Calculated properties

formula; symmetry; system; theory; remark; result
hexagonal WC; P-6m2; Mg substituting for W, 2.78% Mg; hybrid DFT (HSE06); -; density of electronic states g(E) within roughly 0.4 eV on either side of the Fermi level 0.143 states/eV per atom
SrAgCu; I-4m2, No. 119; -; DFT (r2SCAN); -; density of electronic states g(E) within roughly 0.4 eV on either side of the Fermi level 0.402 states/eV per atom
HfTiC2; R3m, No. 160; B_C center (site 7 of 8), doped with 12.5% boron; DFT (PBEsol); -; density of electronic states g(E) within roughly 0.4 eV on either side of the Fermi level 0.173 states/eV per atom
AuAg2Sn; I-4m2; -; hybrid DFT (HSE06); -; density of electronic states g(E) within roughly 0.4 eV on either side of the Fermi level 0.205 states/eV per atom
Co21Ga2B6; Fm-3m; C substituting for B, 1 in 6; DFT (r2SCAN); -; "density of electronic states g(E) within roughly 0.4 eV on either side of the Fermi level 0.900 states/eV per atom; spin polarisation near the Fermi level -57.45 %; total magnetization of the cell 26.64 μ_B; largest atomic spin magnetic moment 2.036 μ_B"
AuAg; P-3m1, No. 164; neutral He_i center, 36-atom simulation cell; DFT (PBEsol); doubtful; density of electronic states g(E) within roughly 0.4 eV on either side of the Fermi level 0.324 states/eV per atom
NbW2Mo5; I4/mmm; neutral Nb-on-W antisite, 32-atom cell; HSE12; -; density of electronic states g(E) within roughly 0.4 eV on either side of the Fermi level 0.358 states/eV per atom
LaPtGaN; P4/nmm, No. 129; neutral Ga_Pt center, 32-atom simulation cell; OFR2; -; density of electronic states g(E) within roughly 0.4 eV on either side of the Fermi level 0.337 states/eV per atom
Sc3Ge2; R-3, No. 148; -; BEEF-vdW; -; density of electronic states g(E) within roughly 0.4 eV on either side of the Fermi level 0.760 states/eV per atom
Sr3SbO6; R-3, No. 148; Ta_Sr center (site 1 of 2), 1 out of 12; DFT (r2SCAN); -; density of electronic states g(E) within roughly 0.4 eV on either side of the Fermi level 0.436 states/eV per atom
AgIn2; Fm-3m, No. 225; neutral O_i center, 24-atom simulation cell; DFT (PBEsol); -; density of electronic states g(E) within roughly 0.4 eV on either side of the Fermi level 0.346 states/eV per atom
Co5Ag3; P3m1; -; LAK; -; "density of electronic states g(E) within roughly 0.4 eV on either side of the Fermi level 0.646 states/eV per atom; spin polarisation near the Fermi level -62.74 %; largest atomic spin magnetic moment 2.105 μ_B"
Ta5In; C2/m, No. 12; -; BEEF-vdW; -; density of electronic states g(E) within roughly 0.4 eV on either side of the Fermi level 0.865 states/eV per atom
Cu3AgO4; Pmmm, No. 47; -; DFT (PBEsol); -; "density of electronic states g(E) within roughly 0.4 eV on either side of the Fermi level 0.535 states/eV per atom; isotropic shear modulus μ (Hill approximation) 18.88 GPa; Young's modulus (Voigt–Reuss–Hill average) 54.29 GPa; Poisson's ratio (Voigt–Reuss–Hill average) 0.438; polycrystalline longitudinal sound velocity 5.114 km s⁻¹; polycrystalline transverse sound velocity 1.698 km s⁻¹"
L12 VCo3; -; Cd_Co center, 1 out of 24; DFT (r2SCAN); -; density of electronic states g(E) within roughly 0.4 eV on either side of the Fermi level 0.818 states/eV per atom
hafnium digermanide; C2/c, No. 15; -; SOGGA11; -; density of electronic states g(E) within roughly 0.4 eV on either side of the Fermi level 0.287 states/eV per atom